When an adlayer of N atoms on Mo/Si-terminated t-MoSi₂(110) (simulation cell of 1.25 nm² in the surface plane) is calculated with rev-vdW-DF2 (remark: not checked against measurements; the surface itself rearranges; lies above a mixture of thinner and denser layers in rev-vdW-DF2; may be far too high, as forms that rebuild the surface were set aside), the integral formation energy per adsorbate at 12.8 nm⁻², referred to gaseous N₂ is -0.40 eV.